Q: What does harmonic transition-state theory on RPBE//rev-vdW-DF2 give for H2O(ad) → OH(ad) + H(ad) on Al/Rh-terminated RhAl(110) precovered with AlCl at 3.0 × 10¹⁴ cm⁻² (surface cell area 1.01 nm²) (remark: the search may have missed a lower arrangement of the layer)?
A: The log10 of the forward rate constant in s⁻¹ (200 °C) is 6.4, the log10 of the forward rate constant in s⁻¹ (300 °C) is 7.5, the log10 of the forward rate constant in s⁻¹ (400 °C) is 8.2 and the log10 of the backward rate constant in s⁻¹ (300 °C, per site at unit coverages) is 4.6.

Q: What does RPBE give for Al substituting for Si at the coincidence interface of C54 TiSi2(001) with bcc Ta(110) (solute coverage of one atom per 1.18 nm², 6 surface cells matched to 15, twisted by 10.7°, Ta under 1.6% and 0.2% strain, shortest axis taken as a and longest as c) (remark: the same calculation in r2SCAN missed its lab check; an idealized interface, with no sites tried inside the Ta; the conductor would break within itself first)?
A: The Rice-Wang change in the work of separation per solute atom (negative if embrittling) (solute on the TiSi2 fracture surface) is 0.00 eV.

Q: What does r2SCAN+rVV10 give for wurtzite AlN with Li on 2.08% of the cation sites and Ti on 4.17% of the cation sites (stress-free, one quasi-random Al45Ti2LiN48 cell, uniform polarization reversal through the layered hexagonal structure)?
A: The volume per cation site (at the transition state) is 19.77 Å³, the c/a ratio (at the transition state) is 1.308 and the computed band gap (at the transition state) is 2.16 eV.

Q: What does r2SCAN+rVV10 give for the reaction H2S → SH* + H* (dissociative adsorption) on bare Ge(100) with asymmetric dimers in a p(2×2) arrangement (1.28 nm² surface cell)?
A: The H-Ge distance at the transition state (a bond that the reaction forms) is 1.86 Å, the S-Ge distance at the transition state (a bond that the reaction forms) is 2.40 Å, the H-S distance at the transition state (a bond that the reaction breaks) is 1.69 Å and the lower bound on the transition state's imaginary frequency is 753 cm-1.

Task: estimate the DFT (r2SCAN) result for tungsten diffusion by exchange with a vacancy in hexagonal dipalladium silicide (P-62m, no. 189) (on the Pd sublattice, in a pair with one Pd vacancy) (remark: not checked against measurements; activation energies built on it missed their lab check).
Answer: migration barrier (along [001]) 1.54 eV, upper bound on the migration barrier (in all three dimensions) 2.06 eV and top of the highest hop in which the guest moves (above the lowest guest-vacancy pair) 1.54 eV

Task: estimate the r2SCAN+rVV10 result for a free-standing (101) film of 6 cation layers cut from tetragonal (P42/nmc) Hf0.5Zr0.5O2 (indexed on a 3.6 × 3.6 × 5.2 Å cell, Hf and Zr in alternate planes, with 2 H2O taken up on each face, doped with 2 Gd for Hf and 1 O vacancy per 45 Å² cell, dopants in the outermost cation layer at the face with the higher vacuum level before doping) (remark: not checked against measurements).
Answer: mean effective coordination number of Gd 6.8, mean bond length of Gd 2.320 Å, mean Bader charge of Gd 2.13 e, shortest distance from Gd to Gd 3.57 Å, shortest distance from Gd to O vacancy 2.00 Å and mean change in the bond vectors far from the dopants 0.01 Å

Q: What does PW6B95-D3(BJ)//ωB97X-D3(BJ) give for the gas-phase oxidative addition Rh(EtCp) + SiH2Cl2 → RhH(SiHCl2)(EtCp) (remark: the same calculation in ωB97M-V missed its lab check on transition metals' reaction enthalpies; a species has a lower, rearranged form; an atom bridges the metal and another atom in the product)?
A: The reaction enthalpy at 298 K is -216.2 kJ/mol.

Q: What does r2SCAN with semicore states give for an O atom (bonded to 3 In and 1 Zn at 2.11 to 2.26 Å) in amorphous In-Zn oxide (In:Zn = 1:1) (defect-free, quenched sample 7) (remark: such values missed their lab check; a learned potential made the glass)?
A: The quadrupole coupling C_Q of ¹⁷O is 2.71 MHz.

Task: estimate the ωB97X-D3(BJ) result for the transition state of the gas-phase oxidative addition Ir(EtCp)(CO) + CH3CH2I → Ir(C2H5)(EtCp)I(CO) (reaction path with spin multiplicity 1).
Answer: C-I distance (breaking bond) 2.42 Å, C-I Mayer bond order (breaking bond) 0.70, Ir-C distance (forming bond) 2.77 Å, Ir-C Mayer bond order (forming bond) 0.24, Ir-I distance (forming bond) 2.64 Å and Ir-I Mayer bond order (forming bond) 0.56

Task: estimate the harmonic transition-state theory on r2SCAN+rVV10//rev-vdW-DF2 result for the reaction CH3CNHCH3* → CH3CNHCH2* + H* on Co/Si-terminated CoSi2(110) (remark: the same calculation in rev-vdW-DF2 missed its lab check on barriers).
Answer: log10 of the forward rate constant in s⁻¹ (200 °C) 4.2, log10 of the forward rate constant in s⁻¹ (300 °C) 5.7, log10 of the forward rate constant in s⁻¹ (400 °C) 6.8 and log10 of the backward rate constant in s⁻¹ (300 °C, per site at unit coverages) 3.1

Q: What does PW6B95-D3(BJ)//ωB97X-D3(BJ) give for the reaction of TiF4 with CH3SH to form Ti(CH3S)F3 and HF in the gas phase (remark: the same calculation in ωB97M-V missed its lab check on activation energies; the saddle lies below the separated products)?
A: The activation enthalpy at 298 K (from separated reactants, singlet path) is 72.0 kJ/mol.

Task: estimate the LC-ωPBE-D3(BJ)/SMD//B3LYP-D4 with no outer waters and a literature proton hydration energy result for the loss of H⁺ from [Cr(CH3N5)(OH)(H2O)4]²⁺ to form [Cr(CH3N5)(OH)2(H2O)3]⁺ in aqueous solution (ligand, in any protonation state: 5-aminotetrazolate) (remark: the same calculation in ωB97M-V/SMD missed its lab check; the method's mean absolute error on like measurements is 4.1 log units).
Answer: pKa at 25 °C 3.5

Task: estimate the r2SCAN+rVV10 result for one N2 molecule in amorphous Ta3N5 (at one cell's lowest site, centred 1.84 Å from the nearest atom of the undisturbed glass, closest contact N to N 2.31 Å, at rest) (remark: a learned potential made the glass; bonds of the glass change; for the intact gas, which may also react with the glass).
Answer: Bader charge of the molecule -0.13 e, bond length in the molecule 1.115 Å, largest displacement of an atom of the glass 0.72 Å and strain energy of the glass 0.84 eV

Q: What does r2SCAN on HSE06 geometries give for a complex of tin incorporated on the silicon sublattice and zirconium incorporated on the silicon sublattice in alpha-quartz silicon dioxide (P3_221, no. 154) (charge +1, spin 1/2, about C1 symmetry, nucleus: O with 1 Si at 1.61 Å and 1 Zr at 1.89 Å, 2.55 Å from the atom with the most spin) (remark: in a test radical the isotropic part was over 25% off the all-electron value)?
A: The isotropic ¹⁷O hyperfine coupling a is -7.62 MHz and the axial ¹⁷O hyperfine coupling b (A∥ = a + 2b) is -7.83 MHz.

Q: What does RPBE//r2SCAN+rVV10 give for the clean p(2×2)-reconstructed Si(100) surface with asymmetric (buckled) dimers after uptake of 6.8 S atoms/nm² (1.18 nm² surface cell) (remark: a rebuilt layer, which a real surface needn't reach; r2SCAN+rVV10 missed its lab check on level shifts)?
A: The shift of the vacuum level from the unmodified surface (against the potential deep in the slab) is 0.58 eV.

Q: What does r2SCAN+rVV10 give for Zn- and Mo-codoped o-ZrO2 (Pca2₁), Zn at 6.25% and Mo at 6.25% of the cation sublattice (zero stress, single Zr28Zn2Mo2O64 SQS, homogeneous polarization switching via Pbcm, O ions crossing the cation planes) (remark: not checked against measurements)?
A: The switching barrier is 107.3 meV per formula unit, the energy of the reversed state relative to the start, with the dopants left in place is 3.8 meV per formula unit and the spontaneous polarization (half the charge switched along c) is 68.8 μC/cm².

Q: What does RPBE ΔSCF on r2SCAN+rVV10 geometries give for a Cl atom (bonded to 3 Ta of the surface) of reacted SiMe3Cl (split into C2H6Si (on Ta), CH3 (on Ta) and Cl (on Ta)) on bare θ-TaN(0001), ending in Ta (surface coverage 1.12 nm⁻²) (remark: its lab check passed, but had no case like this; the surface is metastable, as it has a lower form; other products may be lower)?
A: The core-level Cl 2p3/2 binding energy (from the Fermi level, calibrated to one measured line) is 199.77 eV.

Q: What does hybrid DFT (HSE06) give for Al on Hf's site next to Ta on Hf's site in HfZrO4 (Pc) (an ordered alloy, in its lowest form at each charge) (remark: the supercell may bias an open shell's anisotropy; not checked against measurements)?
A: The transition level above the valence band top at a hydrostatic volume change of -1.5% (+1/0) is 0.901 eV, the transition level above the valence band top at a hydrostatic volume change of +1.5% (+1/0) is 0.924 eV, the transition level above the valence band top at -2% biaxial strain in the (001) plane (+1/0) is 0.937 eV, the transition level above the valence band top at +2% biaxial strain in the (001) plane (+1/0) is 0.875 eV, the transition level above the valence band top at -1% strain under uniaxial stress along [100] (+1/0) is 0.922 eV and the transition level above the valence band top at +1% strain under uniaxial stress along [100] (+1/0) is 0.902 eV.

Q: What does rev-vdW-DF2 give for CH3CHOH on Cl-precovered Mo(110) (8.9 Cl/nm²) (surface cell area 1.12 nm²) (remark: this method missed its lab check on clean surfaces; the layer rearranges into a higher form than its reference, and a lower one may exist; an adsorbed state may be short-lived)?
A: The formation energy (against CH4(g), H2O(g) and H2(g)) is 2.86 eV and the change in adsorption energy from the clean surface (positive if weaker) is 1.88 eV.

Task: estimate the HSE06 on r2SCAN geometries result for an In atom (bonded to 4 O; to 5 O without the defect; 3.52 Å from the defect) at two interstitial H from a split H2 (charge 0; as one H on metal and a hydroxyl; the metals nearest to either H are Zn at 1.7 Å, Zn at 1.8 Å, In at 2.7 Å, Zn at 2.7 Å and Zn at 2.7 Å) in amorphous In-Ga-Zn oxide (In:Ga:Zn = 5:1:6) (remark: such values missed their lab check, which had only other elements; a learned potential made the glass).
Answer: quadrupole coupling C_Q of ¹¹⁵In -106 MHz

Task: estimate the ωB97X-D3(BJ) result for the gas-phase addition Mo((CH3)3CN)2Cl2 + HI → Mo((CH3)3CNH)((CH3)3CN)Cl2I.
Answer: Hirshfeld charge on the Mo in the first reactant 0.70 e, H-I distance (reacting bond in the second reactant) 1.61 Å and H-I Mayer bond order (reacting bond in the second reactant) 0.99

Task: estimate the DD-PBE0 on HSE06 geometries result for Si on C's site next to interstitial O in 4H-SiC (P63mc) (4H polytype, charge -1, spin 1/2, on the hexagonal site of C, about Cs symmetry, nucleus: Si with 1 O at 1.82 Å and 4 Si at 2.15 to 2.24 Å, part of the defect and with the most spin) (remark: this charge is never the stable one).
Answer: net spin on the atom (in its Voronoi cell) 0.204 electrons

Task: estimate the RPBE//rev-vdW-DF2 result for the reaction Hf(N(CH3)2)4(NH3)* → Hf(N(CH3)2)3(NH3)* + N(CH3)2* on Hf/N-terminated HfN(100) (remark: this method puts whole depositions too far uphill).
Answer: reaction energy (each species adsorbed separately) -0.69 eV

Task: estimate the DFT (r2SCAN) result for C substituting for Si at the coincidence interface of B20 CoSi(001) with N-terminated TiN(111) (one solute atom per 1.15 nm², matched at 6:15 surface cells, rotated by 0°, TiN strained by 1.5% and -2.4%) (remark: this method missed its lab check; an idealized interface, with no sites tried inside the TiN; r2SCAN probably overstates its magnetism; may not be fully relaxed; the host has moments that may be an artifact; the interface was relaxed in a higher electronic state).
Answer: Rice-Wang change in the work of separation per solute atom (negative if embrittling) (solute on the TiN fracture surface) 0.86 eV and change in the work of separation per area (solute on the TiN fracture surface) 0.12 J/m²